Calculated properties

SnPt4La6 (Cmcm)
functional: r²SCAN
mean Bader effective charge Q_B of La: 1.44 e
mean Bader effective charge Q_B of Pt: -1.70 e
mean Bader effective charge Q_B of Sn: -1.82 e

MnLaAs2 (I4/mmm)
functional: r²SCAN
principal EFG component V_zz at the La site: -2.22 ×10²¹ V/m²
lanthanum electric field gradient (EFG) asymmetry parameter: 0.00
unsigned quadrupole coupling constant (QCC) of La: 11.1 MHz
highest La NQR frequency: 2.37 MHz
principal EFG component V_zz at the Mn site: 0.73 ×10²¹ V/m²
manganese electric field gradient (EFG) asymmetry parameter: 0.00

Ag4Ti (I4/m)
functional: r²SCAN
remark: metallic, and in good metals electrons carry most of the heat
Pugh ratio (K/G): 2.58
speed of longitudinal sound waves: 4.23 km/s
transverse wave speed c_T: 2.14 km/s
average speed of sound: 2.40 km/s
characteristic Debye temperature Θ: 278 K
κ_L,min: 0.72 W/mK

FeCu2F6 (P21/c)
functional: r²SCAN+U
average Bader volume of Cu: 9.5 Å^3
average Bader volume of Fe: 9.5 Å^3
average Bader volume of F: 13.6 Å^3